RPBE//rev-vdW-DF2 gives the reaction Mo(PhEt)2* → Mo(PhEt)* + PhEt* on Mo(110) precovered with 4.6 NH per nm² (1.75 nm² cell, PhEt: ethylbenzene) (remark: the path may rise further; any barrier to entering the layer is left out; only an estimate, as no saddle converged) an energy of the transition state relative to the gas-phase reactant of 2.48 eV.